Calculated properties

[RPBE//rev-vdW-DF2] surface step CCH₂CHC* + O* → CCHCHC* + OH* on the (211) face of rhodium: transition-state energy relative to the separately adsorbed reactants = 1.04 eV
[ωB97M-V//ωB97X-D3(BJ)] gaseous CoI(CO)3, name: tricarbonyliodocobalt (remark: not checked against measurements; a ground state's spin is unsure): IP_ad = 8.27 eV, adiabatic electron affinity Eea = 1.92 eV
[RPBE//rev-vdW-DF2] scission of surface-bound W(CH₃)₆ into surface-bound W(CH₃)₅ and CH₃ on W(110): saddle-point energy with respect to the gaseous reactant = 0.49 eV
[r2SCAN+rVV10] magnesium-doped Hf₀.₅Zr₀.₅O₂ in the polar Pca2_1 phase, Mg on 3.12% of cation sites with compensating V_O on 1.56% of O sites, (001) film, equibiaxial strain 0%, one SQS realization, cell contents Zr₁₆Hf₁₅MgO₆₃ (remark: not checked against measurements): εr^S (static, mean) = 22.8, static dielectric constant perpendicular to the film plane at constant strain = 24.5, ε∞ (mean) = 4.83, εaa(0) at fixed strain, a being the long axis = 19.8, static relative permittivity εr along the b axis at constant strain = 24.2, clamped static relative permittivity along the polar axis c = 24.5
[ωB97X-D3(BJ)] gaseous Al(NMe2)3⁺, doublet, cation of: tris(dimethylamido)aluminium: E_ZPE = 6.750 eV
[RPBE//rev-vdW-DF2] the reaction Ru(tmm)(CO)3* → Ru(CH2C(CH)CH2)(CO)3* + H* on Ru(0001) precovered with 5.0 O per nm², 1.59 nm² cell, tmm: trimethylenemethane: activation energy from the adsorbed reactant = 0.35 eV, saddle-point energy with respect to the gaseous reactant = 0.30 eV, change in transition-state energy from the clean surface, with both energies relative to the gas = 0.78 eV
[optB88-vdW//rev-vdW-DF2] reaction Al(N(CH3)2)3* → Al(N(CH3)2)2* + N(CH3)2* on Al-terminated θ-CuAl2(001) (remark: this method puts whole depositions too far uphill): surface reaction energy ΔE, each adsorbate in its own cell = 0.06 eV
[scalar-relativistic Hartree-Fock] an isolated pair of neutral Pd and Cs atoms, lowest electronic state found, relative to the separate atoms (remark: not checked against measurements): V(r = 0.35 Å) = 9273.5 eV, V(r = 0.4 Å) = 6446.3 eV, V(r = 0.45 Å) = 4673.8 eV, V(r = 0.5 Å) = 3470.7 eV, V(r = 0.6 Å) = 1968.7 eV, V(r = 0.7 Å) = 1147.1 eV
[r2SCAN] La on Hf's site in a stack of amorphous HfO2 between TiN(001) electrodes with 5.2 more O per nm², 5.8 Å from the electrode's outer plane at interface 1, in the amorphous HfO2, at a site bonded to 7 O, 8.6×10¹³ per cm² (remark: one site in one model): defect charge state q at the Fermi level of the electrode = -1 e, number of electrons transferred from the defect to the electrode (Bader) = -0.32, Q_Bader(La) = 2.13 e, closest-neighbor bond length of the La atom, to O = 2.26 Å
[LDA + Kubo-Greenwood on PBEsol geometries] Al₂Sc intermetallic in #227, randomly distributed Sc vacancies, Sc-site fraction 18%, overall site fraction 5.9/100, no phonons, direction-averaged (remark: not checked against measurements): residual electrical resistivity = 94.7 μΩ cm, residual electrical resistivity normalized by defect concentration = 16 μΩ cm per % of sites
[DD-r2SCAN] diamond cubic Si in Fd-3m, C on Si's site next to interstitial H, in its lowest form at each charge: transition level ε(+/0) measured from the VBM = 0.13 eV, pressure coefficient of ε(+1/0) − EV = -2 meV/GPa, pressure dependence of the (+1/0) level depth below EC, d(EC − ET)/dP = -15 meV/GPa
[PBEsol on HSE06 geometries] beta-gallia, gallium–oxygen divacancy (v_Ga–v_O), charge 0, spin 1/2, on the Ga site with 4 O at a mean 1.84 Å and the O site with 3 Ga at a mean 1.91 Å, about Cs symmetry, nucleus: Ga with 6 O at 1.91 to 2.14 Å, 1.98 Å from the atom with the most spin, mean of 2 alike (remark: the isotropic part lacks core polarization): isotropic hyperfine parameter a(⁶⁹Ga) = -90.7 MHz, ⁶⁹Ga anisotropic hyperfine parameter b (A∥ = a + 2b) = -0.53 MHz
[r2SCAN molecular dynamics] rearranged form of α-cristobalite SiO2(101) with NH2, recoil ejection of O from the surface, 12.33 eV O recoil perpendicular to and away from the surface, site 2.29 Å below the outermost atom, 2 O–Si surface bonds, cell area 1.63 nm², 0 K, one run: force pulling the O atom back toward the surface at 56.78 fs = 0.25 eV/Å, force pulling the O atom back toward the surface at 70.28 fs = 0.03 eV/Å, force pulling the O atom back toward the surface at 83.78 fs = 0.06 eV/Å
[r2SCAN] interstitial F in amorphous InGaZnO4 (cooled at 270 K/ps), charge -1, as a fluoride ion, with F bonded to Ga at 2.02 Å, In at 2.32 Å (remark: a learned potential made the glass): highest local vibrational mode frequency of the defect (harmonic, frozen host) = 322 cm-1, Bader charge on that F atom = -0.82 e
[LAK on r2SCAN geometries] amorphous 3:1:2 indium-gallium-zinc oxide, O atom (neighbours Zn at 1.83 Å (which has 3 O), In at 2.07 Å (6 O), In at 2.08 Å (5 O); 2.52 Å from the defect) at an O vacancy holding two H (charge +1; as two H on metals; the missing O was bonded to 2 In, 1 Ga and 1 Zn; nearest metals In at 2.1 Å, In at 2.1 Å, Ga at 2.3 Å, Zn at 2.8 Å and Ga at 3.3 Å) (remark: a learned potential made the glass; this form is never the stable one in HSE06): s-like net spin within the atom's PAW radius = 0.003 electrons, np↑ − np↓ within the atomic PAW sphere = 0.129 electrons
[r2SCAN on HSE06 geometries] baddeleyite-type hafnium dioxide, boron interstitial (Bᵢ), charge 0, spin 1/2, about C1 symmetry, nucleus: B with 2 O at 1.48 to 1.50 Å and 3 Hf at 2.36 to 2.74 Å, part of the defect and with the most spin (remark: this charge is never the stable one; in a test radical the isotropic part was over 25% off the all-electron value): isotropic ¹¹B hyperfine coupling constant = 135 MHz, axial part b of the boron-11 hyperfine tensor (where A∥ = a + 2b) = 27.8 MHz